Simulation summary

SevenNet-0 (machine-learned potential) run on monoclinic Br2 I4 Nb1 Rb2 (C2/m) finished: formation energy per atom = -1.23 eV atom⁻¹
GGA-PBEsol run on Ca3Sc2Cr2As2O5 (I4/mmm) finished: magnetic moment = 0.00 μB/atom
MS-B86bl run on rhombohedral Ba1 F6 Mo1 (R-3) finished: magnetic moment = 0.25 μB/atom
MACE-MPA-0 (machine-learned potential) run on monoclinic Br3 O1 Sb1 (C2/m) (remark: doubtful: it includes the strain energy of another functional's geometry) finished: formation energy per atom = -0.69 eV atom⁻¹